(10-11) Ru GB with S solute occupying the substitutional site with more free volume by r2SCAN (CP2K, on a learned potential's structure) → specific resistance 0.6311 fΩ m²
(10-11) ruthenium grain boundary modeled in a 2-fold cell and decorated with interstitial oxygen in voids 1 and 2 by LDA (SIESTA, unrelaxed, minimal basis) → specific resistance 0.4331 fΩ m²
substitutional As on Si site 3 (2 Ti, 2 Ge and 2 Si neighbors) in plane 1 of the amorphous Ti$_{0.33}$(Si,Ge)0.67/Si$_{0.5}$Ge$_{0.5}$ interface (sample 4) by DFT (r2SCAN) → volume added by the dopant 2.73 Å³, energy left once the dopant is taken out 0.00079 eV, volume change left once the dopant is taken out, in size 0.18 Å³
Si/amorphous Ti$_{0.50}$Si$_{0.50}$ interface (sample 27) with Sb in place of Si at site 1 of layer 1 (neighboring atoms: 1 Ti and 4 Si) by PET-MAD (a learned potential, unrelaxed) → segregation energy from the bulk -0.0399 eV
Co Σ5(310) GB with S and B interstitials at sites 1 and 2, respectively by PET-OMATPES (a learned potential) → segregation energy per defect -1.55 eV, boundary energy -1.09 J/m², excess volume 0.869 Å
H (q = +1) diffusing via the O-Si⁴⁺-O path in amorphous SiO$_2$ (model A, site 40, Si-O-Si bond angles of 128° and 128°) by hybrid DFT (HSE06) → formation energy relative to the atom in crystalline Si and a host with the same charge -5.29 eV, energy change in the hop 0.566 eV, migration barrier 1.91 eV
interstitial Al in the amorphous film of an a-Mo$_{0.33}$Si$_{0.67}$/Si contact (site 2, 1 Mo and 5 Si neighbors, sample 3) by a tunnelling model on r2SCAN (VASP, relaxed) → log10 of the contact resistivity in Ω cm² -9.12
Σ9(221) Cu grain boundary with O segregated to interstitial position 1 in a supercell of 3 GB unit cells by DFT (r2SCAN) → segregation energy per defect -0.92 eV, excess volume 0.374 Å, specific resistance 0.4166 fΩ m²
O$_{ads}$ on Au(111) covered with one monolayer of Al by PET-MAD (a learned potential) → O adsorption energy at 1/4 ML -5.49 eV, O adsorption energy from 1/4 to 1/2 ML -6.22 eV, O adsorption energy from 1/2 to 1 ML -6.84 eV, upright O vibration at 1/4 ML 390 cm⁻¹
oxygen on a monolayer of V on Mo(110) by the mean of r2SCAN and BEEF-vdW → O adsorption energy at 1/4 ML -5.34 eV, O adsorption energy from 1/4 to 1/2 ML -4.84 eV, O adsorption energy from 1/2 to 1 ML -3.97 eV, change in work function at 1/4 ML -0.01 eV, upright O vibration at 1/4 ML 474 cm⁻¹, energy of swapping the top two layers under oxygen 0.39 eV/atom
Σ3 twist (110) grain boundary in Mo with S in hole 1 and its roomy atom taken out and its tight atom taken out, in a 2-fold cell by PET-MAD (a learned potential) → segregation energy per defect -1.30 eV, excess volume 0.576 Å
B for Si in plane 3 (site 1, with 2 Ge and 2 Si as neighbours) at a contact of amorphous Ti0.50(Si,Ge)0.50 on Si0.5Ge0.5, sample 6 by DFT (r2SCAN) → volume added by the dopant -12.8 Å³, energy left once the dopant is taken out -6e-05 eV, volume change left once the dopant is taken out, in size 0.049 Å³
oxygen on the (111) face of rhodium by BEEF-vdW (VASP) → O adsorption energy at 1/4 ML -1.69 eV, O adsorption energy from 1/4 to 1/2 ML -1.26 eV, change in work function at 1/4 ML 0.75 eV, upright O vibration at 1/4 ML 454 cm⁻¹
Ir Σ3(112) GB with interstitial O at site 1 by DFT (r2SCAN) → excess volume 0.594 Å, specific resistance 0.6624 fΩ m²
O–Si(IV)–O jump of nitrogen around site 79 (∠Si–O–Si = 137° and 138°) in model A of amorphous SiO$_2$ strained by -3.0% by PET-MAD (a learned potential) → energy change in the hop 0.230 eV, migration barrier 2.22 eV
Mo Σ5(310) grain boundary co-doped with one C atom in void 1 and one Cl atom in place of Mo at the roomy site by PET-MAD (a learned potential) → segregation energy per defect -1.47 eV, boundary energy -1.36 J/m², excess volume 1.45 Å
titanium (0001) surface with adsorbed O from an O$_2$ exposure of 10 × 10⁻⁶ Torr·s at 450 K by kinetic Monte Carlo on BEEF-vdW (VASP) → oxygen coverage 0.69 ML
oxygen on a monolayer of Al on Ag on Al(111) at -0.5% strain by BEEF-vdW (VASP, free layers: 2, k points: 12, layers: 6) → O adsorption energy at 1/4 ML -4.17 eV, O adsorption energy from 1/4 to 1/2 ML -4.54 eV, O adsorption energy from 1/2 to 1 ML -5.04 eV, change in work function at 1/4 ML 0.23 eV, upright O vibration at 1/4 ML 381 cm⁻¹
As for Si in plane 2 (site 2, with 1 Ti and 4 Si as neighbours) at a contact of amorphous Ti0.50Si0.50 on Si, sample 26 by HSE06+SOC → segregation energy from the bulk -0.554 eV, shift of the electron barrier -0.106 eV
Mg migration along O–Si⁴⁺–O at the Si(001)/SiO$_2$ interface (model A, site 15, Si–O–Si angles 140° and 139°) by HSE06 (VASP, on relaxed structures) → formation energy relative to the atom in crystalline Si -0.699 eV, migration barrier 1.15 eV
oxygen on the (111) face of platinum by BEEF-vdW (VASP, free layers: 2, layers: 5) → O adsorption energy at 1/4 ML -1.03 eV, O adsorption energy from 1/4 to 1/2 ML -0.481 eV, change in work function at 1/4 ML 0.27 eV, upright O vibration at 1/4 ML 428 cm⁻¹
insertion channel of the BCl + H$_3$Si-Cl reaction by CCSD(T) (Psi4, jul-cc-pV(D+d)Z) → binding energy of the complex 4.84 kJ/mol, insertion barrier 42.18 kJ/mol, reaction energy -222.41 kJ/mol
oxygen on Re(0001) by r2SCAN (VASP, free layers: 2, layers: 6) → O adsorption energy at 1/4 ML -3.83 eV, O adsorption energy from 1/4 to 1/2 ML -3.70 eV, change in work function at 1/4 ML 0.12 eV, upright O vibration at 1/4 ML 552 cm⁻¹
O on V(110) under -2% strain by BEEF-vdW (VASP, free layers: 2, k points: 12, layers: 4) → O adsorption energy at 1/4 ML -4.82 eV, O adsorption energy from 1/4 to 1/2 ML -4.15 eV, O adsorption energy from 1/2 to 1 ML -3.11 eV, change in work function at 1/4 ML -0.06 eV, upright O vibration at 1/4 ML 498 cm⁻¹
Sb hop via Si2+–O–Si4+ (Si(111)/SiO$_2$ interface, model A, crossing 5, θ(Si–O–Si) = 130°, ε = -1.2%) by hybrid DFT (HSE06) → formation energy relative to the atom in crystalline Si 2.65 eV, energy change in the hop -0.140 eV, migration barrier 0.477 eV
S for Si in the film (site 2, with 4 Ti and 2 Si as neighbours) at a contact of amorphous Ti0.50Si0.50 on Si, wide sample 3 by r2SCAN (VASP, unrelaxed) → segregation energy from the bulk -2.18 eV, shift of the electron barrier -0.025 eV
Se for Si in plane 2 (site 1, with 4 Si as neighbours) at a contact of amorphous Ti0.50Si0.50 on Si, sample 1 by a tunnelling model on r2SCAN (our DFT code, unrelaxed) → log10 of the contact resistivity in Ω cm² -9.49
Si hopping along Si³⁺-O-C(for Si⁴⁺) at a Si(110)/SiO2 interface, model A (across 12: Si-O-Si 141°) by PET-MAD (a learned potential) → energy change in the hop -2.03 eV, migration barrier 0.567 eV
O migration along Si⁰–Si²⁺–O at the Si(001)/SiO$_2$ interface (model A, entry 12, Si–Si distance 2.33 Å, Si–O–Si angle 138°) by HSE06 (VASP, on relaxed structures) → energy change in the hop 4.63 eV, migration barrier 5.35 eV
tungsten (110) surface with adsorbed O from an O$_2$ exposure of 2 × 10⁻⁶ Torr·s at 600 K by kinetic Monte Carlo on r2SCAN (our DFT code) → oxygen coverage 0.073 ML
Σ17(530) grain boundary in Mo with O at interstitial site 3 by LDA (CP2K, unrelaxed, minimal basis) → specific resistance 0.5963 fΩ m²
S hopping along Si⁴⁺-Se(for O)-Si⁴⁺ in amorphous SiO2, model A (across 31: Si-O-Si 142°) by r2SCAN (VASP, relaxed) → formation energy relative to the atom in crystalline Si -0.748 eV, energy change in the hop 0.0702 eV